{"compound": "NiGe2", "space_group": "Cmce", "system": "(001) in-plane biaxial strain of -2%", "method": "SevenNet-0 (machine-learned potential)", "volume [Å³ per atom]": 15.1}